{"formula": "Ni₂AuGa", "sg": "P4/mmm", "xc": "HSE06", "mean density of states in a window of roughly ±0.4 eV centred on E_F [states/eV per atom]": 0.300}
{"formula": "CdSiSb2", "sg": "I-42d", "xc": "LDA", "calculated energy gap between occupied and unoccupied states [eV]": 0.081}